First-principles data

| Compound | Symmetry | System | Method | Result |
|---|---|---|---|---|
| ordered MgIn4.5Ga0.5 | P4/mmm | neutral native magnesium interstitial, 24-atom cell | optB88-vdW | DOS within ~0.4 eV of EF 0.391 states/eV per atom |
| Pb6PtNiSrBa | Amm2 | - | HSE | average volume per atom 28.6 Å³/atom |
| Co3Si | Fm-3m | aluminum atom occupying a silicon lattice site, 1 in 8 | r²SCAN | energy of substitution -0.16 eV |
| Ta5Ru6Pt | C2/m | - | LAK | DOS within ~0.4 eV of EF 0.485 states/eV per atom |